First-principles data

According to DFT-r2SCAN, monoclinic YMg3Ag2 (C2/m, #12) has an yttrium electric field gradient (V_zz) of 5.78 ×10²¹ V/m² and an EFG asymmetry parameter η at the Y site of 0.49.
At the r2SCAN+U level, orthorhombic CuTa2O6 shows a tantalum electric field gradient (V_zz) of 13.7 ×10²¹ V/m², an EFG asymmetry parameter η at the Ta site of 0.01, a size of the Ta NMR quadrupolar coupling C_Q of 1051 MHz and a Ta NQR frequency ν_NQR (highest line) of 225 MHz.